Simulation summary

15R-ZnS [#160], ε = -3.6% along [11-20], all other strain components zero by DFT (PBEsol) -> calculated bandgap 2.1 eV [experimental value: unstrained ZnS (sphalerite, F-43m): band gap = 3.6 eV (at Γ)]
Ba4PbSn5O15 [#123] by MACE-MPA-0 (machine-learned potential) -> cell volume per atom 15 A^3/atom
Zn4TeO7 [#216] by DFT-LDA (remark: doubtful) -> a-axis lattice constant 8.430 angstrom
Y2SiWO8 [I-4], +0.5% uniaxial strain along [001] by DFT (PBE) -> calculated minimum vertical band gap 2.974 eV